Calculated properties

With r2SCAN, we obtain for Pd in solid solution in ruthenium monosilicide [Pm-3m] (chemical potentials bounded by the elemental phases or spontaneous vacancy formation, competing compounds not considered) (remark: this method missed its lab check; may not be converged with the cell's size; this route is in doubt) a Ru-rich equilibrium activation enthalpy of diffusion via V_Ru, with its most stable site as the zero of energy of 4.49 eV, an activation energy for Si-vacancy-mediated diffusion at equilibrium under Ru-rich conditions, referenced to the most stable site of 4.04 eV, an activation energy for Ru-vacancy-mediated diffusion at equilibrium under Si-rich conditions, referenced to the most stable site of 4.22 eV and a Si-rich equilibrium activation enthalpy of diffusion via V_Si, with its most stable site as the zero of energy of 4.85 eV.